Computed values

## Ni-Ga-Bi compound Ni2GaBi (Pmn2_1), +1.6% (001) biaxial strain, out-of-plane dimension fixed
MACE-MPA-0 (machine-learned potential) results
strain energy E_s: 4.720 meV/atom
average in-plane stress (σ_xx + σ_yy)/2 (tensile > 0): 2.813 GPa